Calculated properties

compound & symmetry & theory & result \\
\hline
Cs2KRbAu2P2 & Pm & r²SCAN & average distance from Cs to its 15 nearest neighbors 3.859 Å; average distance from K to its 15 nearest neighbors 3.871 Å \\
CsKPt3Se4 & Fmm2 & HSE & average distance from Cs to its 15 nearest neighbors 3.941 Å \\